r²SCAN predicts that Hf2Y2N3 (C2/m, #12) has a ΔEf of -1.68 eV/atom.
r²SCAN gives Al2Pd6La3 (Im-3m, #229) a ΔEf of -0.86 eV/atom.
r²SCAN gives PaGdAs2 (P4/mmm, #123) a ΔEf of -1.47 eV/atom.
r2SCANh predicts that BiGa31O48 (P1) has a ΔEf of -1.98 eV/atom.
r²SCAN gives PbBa4O6 (R-3c, #167) a ΔEf of -2.41 eV/atom.
r²SCAN gives Ni15CrSb4 (P4/mmm, #123) a ΔEf of -0.06 eV/atom.
r²SCAN predicts that Zr2B (I4/m, #87) has a ΔEf of -0.41 eV/atom.
r2SCAN+rVV10 predicts that Y4GeS3 (I4/mmm, #139) has a ΔEf of -2.07 eV/atom.
r²SCAN gives InWTi2 (P4/mmm, #123) a ΔEf of -0.22 eV/atom.
r²SCAN gives YNaI4 (P2/c, #13) a ΔEf of -1.59 eV/atom.
r²SCAN gives SrIr4Ge5As (I222) (no spin) a ΔEf of -0.42 eV/atom.
r²SCAN gives HeSc32N32 (P-43m, #215) (nonmagnetic calculation) a ΔEf of -2.10 eV/atom.
r²SCAN gives Ir13Fe3 (Amm2, #38) a ΔEf of -0.06 eV/atom.
r2SCAN+rVV10 predicts that In9Ba19N9 (C2/m, #12) has a ΔEf of -0.66 eV/atom.
r2SCAN+rVV10 predicts that TbKSe4 (P4/nbm, #125) has a ΔEf of -1.38 eV/atom.
r2SCAN+U predicts that MnCoBi2O6 (C2/c, #15) has a ΔEf of -1.51 eV/atom.
r2SCAN+rVV10 predicts that KCuSn3 (I4mm) (no spin) has a ΔEf of -0.16 eV/atom.
r²SCAN predicts that BiCd2O6As (Cmc21, #36) (nonmagnetic calculation) has a ΔEf of -1.41 eV/atom.
r²SCAN gives Pb3TlPd2 (Fmm2, #42) a ΔEf of -0.20 eV/atom.
r²SCAN gives TaHfB3 (Cmcm, #63) a ΔEf of -0.98 eV/atom.
r²SCAN predicts that FeNi9Ga2 (P4/mmm) has a ΔEf of -0.23 eV/atom.
r2SCAN+rVV10 gives Na2AgGdBr6 (C2) a ΔEf of -1.64 eV/atom.
r²SCAN gives SnRuPrH2 (P63/mmc, #194) a ΔEf of -0.52 eV/atom.
r2SCAN+U gives RuCoSrO5 (P21/c, #14) a ΔEf of -1.76 eV/atom.
r2SCAN+U predicts that Mo8NbY7F48 (P-1, #2) has a ΔEf of -3.50 eV/atom.
vdW-DF-cx predicts that NbSe2 (P63/mmc) has a ΔEf of -0.88 eV/atom.
r²SCAN gives AlHf3B8 (P6/mmm, #191) a ΔEf of -0.77 eV/atom.
HSEsol gives Ga7FeCu8O16 (P1, #1) a ΔEf of -1.33 eV/atom.
r²SCAN gives STAS (TaAl3Sr3Si2O14) a ΔEf of -3.33 eV/atom.
r²SCAN gives Zr3GaN2 (P63/mmc, #194) a ΔEf of -1.48 eV/atom.
HSE06 predicts that W2Sr3O9 (C2/c, #15) has a ΔEf of -2.69 eV/atom.
r²SCAN gives TaMgN2 (I41/amd, #141) a ΔEf of -1.29 eV/atom.